Relaxed structures from a DFT study of a neutral Sc atom on Al's site in clean AlN(000-1)-2×2 with Al adatoms

They can include metastable forms and reference structures, such as a clean host or a free molecule. Learned potentials proposed many of the starting structures, and made any amorphous part.

A slab (Al62H18N63Sc), relaxed in r2SCAN+rVV10 with the first 45 atoms held:
144
Lattice="10.7519 0 0 -5.3759 9.3114 0 0 0 27.5" pbc="T T F"
H 3.158 0.852 6
H 8.435 2.309 6
H -0.841 3.047 6
H -2.218 3.955 6
H 3.059 5.413 6
H 4.535 6.151 6
H 3.158 7.059 6
H -2.317 8.517 6
H -0.841 9.255 6
N 3.584 0 6.337
N -1.792 3.104 6.337
N 3.584 6.208 6.337
H 8.96 0 6.707
H 0.896 1.552 6.707
H 6.272 1.552 6.707
H 3.584 3.104 6.707
H 0.896 4.656 6.707
H 6.272 4.656 6.707
H -1.792 6.208 6.707
H -4.48 7.76 6.707
H 0.896 7.76 6.707
Al 3.584 0 8.287
Al 8.96 0 8.287
Al 0.896 1.552 8.287
Al 6.272 1.552 8.287
Al -1.792 3.104 8.287
Al 3.584 3.104 8.287
Al 0.896 4.656 8.287
Al 6.272 4.656 8.287
Al -1.792 6.208 8.287
Al 3.584 6.208 8.287
Al -4.48 7.76 8.287
Al 0.896 7.76 8.287
N 1.792 0 8.875
N 7.168 0 8.875
N -0.896 1.552 8.875
N 4.48 1.552 8.875
N 1.792 3.104 8.875
N 7.168 3.104 8.875
N -0.896 4.656 8.875
N 4.48 4.656 8.875
N -3.584 6.208 8.875
N 1.792 6.208 8.875
N -0.896 7.76 8.875
N 4.48 7.76 8.875
Al 1.784 3.104 10.744
Al 1.795 0 10.765
Al 4.484 1.542 10.759
Al 9.85 1.554 10.761
Al 7.169 3.103 10.765
Al -0.9 4.654 10.768
Al 4.483 4.665 10.752
Al -3.582 6.213 10.752
Al 1.796 6.205 10.766
Al -0.896 7.759 10.761
Al 4.481 7.76 10.768
Al 1.794 9.31 10.752
N 3.585 3.105 11.302
N 8.959 0.002 11.38
N 0.89 1.55 11.375
N 6.278 1.55 11.388
N 8.957 3.102 11.39
N 0.894 4.657 11.389
N 6.275 4.659 11.375
N -1.791 6.21 11.38
N 3.584 6.209 11.392
N -4.477 7.762 11.386
N 0.896 7.757 11.374
N -1.792 9.304 11.391
Al 8.956 0.002 13.266
Al 0.85 1.539 13.254
Al 6.304 1.524 13.276
Al 8.95 3.103 13.277
Al 0.854 4.668 13.277
Al 6.306 4.689 13.254
Al -1.792 6.213 13.265
Al 3.595 6.25 13.28
Al -4.475 7.767 13.274
Al 0.9 7.753 13.253
Al -1.784 9.27 13.279
Sc 3.577 3.115 13.353
N 1.787 0.021 13.893
N 4.557 1.418 13.916
N 9.834 1.544 13.895
N 1.613 3.09 13.947
N 7.152 3.118 13.893
N -0.928 4.665 13.87
N 4.581 4.803 13.948
N -3.566 6.223 13.893
N 1.79 6.211 13.895
N -0.873 7.732 13.896
N 4.489 7.792 13.87
N 1.804 9.278 13.895
Al -0.905 4.662 15.741
Al 4.479 7.77 15.741
Al 1.78 0.016 15.784
Al 4.501 1.515 15.768
Al -0.889 1.552 15.782
Al 1.734 3.092 15.806
Al 7.16 3.122 15.784
Al 4.519 4.699 15.806
Al 1.781 6.226 15.787
Al 7.164 6.202 15.782
Al -0.879 7.753 15.784
Al 1.789 9.294 15.783
N 8.956 0.007 16.343
N 6.296 1.552 16.343
N 3.578 3.114 16.262
N 8.958 3.103 16.335
N 0.888 4.673 16.349
N -1.797 6.214 16.343
N 3.573 6.224 16.349
N -4.479 7.761 16.336
N -1.804 9.291 16.343
N 0.893 7.764 16.545
N 0.885 1.543 16.554
N 6.285 4.661 16.554
Al 3.632 3.02 18.14
Al 3.632 0.093 18.193
Al 6.167 1.557 18.193
Al -1.739 3.204 18.193
Al 0.773 4.668 18.2
Al -1.741 6.115 18.197
Al 3.634 6.32 18.2
Al 6.159 7.763 18.193
Al 3.638 9.221 18.197
Al 0.891 1.55 18.534
Al 6.276 4.659 18.533
Al 0.893 7.764 18.537
N 4.471 1.567 18.719
N -0.905 4.659 18.778
N 4.481 7.769 18.778
N 1.854 3.213 18.923
N 4.354 4.657 18.922
N 7.227 0.112 18.959
N 9.73 1.557 18.956
N 7.228 3 18.957
N 1.852 6.103 18.96
N -3.526 6.319 18.956
N -1.022 7.764 18.959
N -3.524 9.207 18.957
Al 2.693 4.647 19.749
Al 8.064 1.557 19.771
Al -2.692 7.762 19.771
